DFT results

## amorphous HfO2 with 6.7 OH per 100 Å² of surface, reaction [C4H10O3Si]H* + HfCl4 → [C4H10O3Si]HfCl3* + HCl at a full inhibitor layer of butyltrihydroxysilane (bound by Si(nBu)(OH)3 + OH* → SiC4H11O3* + H2O; 4.2 per nm²), less one molecule per cell,, slab cell with a surface area of 1.19 nm²
r2SCAN+rVV10 results
remark: not checked against measurements; an unconfirmed saddle; one patch of a glass that a learned potential made; the reference layer relaxed to a lower form
ETS − E(separated reactants): -0.30 eV
activation energy from the adsorbed state: 1.30 eV

## amorphous SiO2 with 4.1 OH per 100 Å² of surface, reaction O-H* + Hf(NMe2)4 → O-Hf(NMe2)3* + HNMe2 (Hf(NMe2)4 = tetrakis(dimethylamido)hafnium) at a full inhibitor layer of (dimethylamino)dimethyl(octyl)silane (bound by SiMe2(nOct)(NMe2) + H* → SiC10H23* + C2H7N; 2.8 per nm²), less one molecule per cell,, slab cell with a surface area of 1.45 nm²
HSE06-D3(BJ)//r2SCAN+rVV10 results
remark: not checked against measurements; one patch of a glass that a learned potential made; the reference layer relaxed to a lower form; the slab has a lower form
ETS − E(separated reactants): -0.09 eV
activation energy from the adsorbed state: 0.76 eV
E(adsorbed products) − E(separated reactants): -1.21 eV
net reaction energy with reactants and products at infinite separation: -0.87 eV